Within rMS-RPBEl, CdInPSe (R3m) is found to have a volume per atom of 27.8 Å³ per atom. RuPtCuAl (F-43m) was studied in N12, where its volume per atom equals 13.3 Å³ per atom.